[HSE06 with a spin-orbit shift] 1L-Bi2Se3/1L-HfNBr: calculated bandgap of HfNBr = 2.972 eV, calculated bandgap of Bi2Se3 = 0.792 eV